{"formula": "TiVS3", "sg": "P21/m", "case": "(010) surface, 9.7 Å film", "xc": "WC", "work function Φ [eV]": 4.83}
{"formula": "AlCo(11-20)", "sg": "P3m1, no. 156", "case": "8.0 Å film", "xc": "DFT-HSE06", "work function Φ [eV]": 4.18}
{"formula": "AlRu4Ta2Ti(1 1 0)", "sg": "P4/mmm, no. 123", "case": "4.4 Å film", "xc": "DFT-HSE06", "work function Φ [eV]": 4.58}
{"formula": "PtIn2", "sg": "Fm-3m", "case": "(311) surface, 7.7 Å film", "xc": "HSE12", "work function Φ [eV]": 4.40}
{"formula": "IrTiGe(11-20)", "sg": "P-6m2, no. 187", "case": "10.6 Å film", "xc": "HSEsol", "work function Φ [eV]": 4.72}
{"formula": "Co2Fe3Mn2", "case": "film, in (110) orientation,, about 11 Å thick (on the ordered crystal's own axes)", "xc": "DFT-HSE06", "remark": "doubtful", "work function Φ [eV]": 4.34}
{"formula": "HfTi2MoN4", "sg": "P-3m1", "case": "(11-20) surface, 5.9 Å film", "xc": "DFT-r2SCAN", "remark": "doubtful: the cells may differ in a second way, such as a distortion that only some of them made, so their differences needn't come from the stated change", "work function Φ [eV]": 3.20}
{"formula": "Fe4YGe2(1 0 0)", "sg": "P42/mnm, no. 136", "case": "10.7 Å film", "xc": "DFT-r2SCAN", "remark": "doubtful", "work function Φ [eV]": 4.51}
{"formula": "Al3Cu2PtZr3(10-10)", "sg": "P-62m, no. 189", "case": "5.7 Å film", "xc": "HSE12s", "work function Φ [eV]": 3.18}
{"formula": "SnIn5(10-10)", "sg": "R32, no. 155", "case": "4.9 Å film", "xc": "DFT (LDA)", "work function Φ [eV]": 4.15}
{"formula": "SrIn5", "sg": "P6/mmm", "case": "(11-20) surface, 10.3 Å film", "xc": "BLYP", "work function Φ [eV]": 2.93}
{"formula": "SnNi", "case": "film, in (11-20) orientation,, about 14 Å thick, with Sb for the outermost Sn", "xc": "DFT (LDA)", "work function Φ [eV]": 4.82}